Calculated properties

compound	space group	functional	energy of mixing ΔE_mix (reference states: TiSiO4 and ZrSiO4, both in space group C2) [meV/atom]
ordered Zr0.5Ti0.5SiO4	P1, No. 1	DFT (PBE)	3.420